Computed values

According to HSE06 on r2SCAN geometries, an In atom (bonded to 4 O; to 6 O without the defect; 2.31 Å from the defect) at an O vacancy holding one H (charge -1; as H on metal; the missing O was bonded to 3 In and 1 Ga; nearest metals Zn at 1.4 Å, In at 1.8 Å, In at 2.3 Å, Ga at 3.0 Å and Ga at 3.5 Å) in reduced-density amorphous InGaZnO4 (ρ = 5.53 g cm⁻³) (remark: such values missed their lab check, which had only other elements; a learned potential made the glass; metals trap two of the electrons, and in HSE06 such forms are almost never as stable as charge +1; includes a lasting rearrangement of the glass) has a ¹¹⁵In C_Q of -187 MHz.